First-principles data

- MgZn3Se2Te2 in P3m1, trigonal, (0001)-plane biaxial strain: -3.6%, cell clamped out of plane: evGW@r2SCAN calculated band gap 2.39 eV
- HfTiIr6 in Fm-3m: r2SCAN+rVV10 calculated band gap 0.00 eV
- TaMo3 in Immm: HSE12s calculated band gap 0.00 eV
- Rh3Al5 in Fmm2, orthorhombic: HSE06 calculated band gap 0.00 eV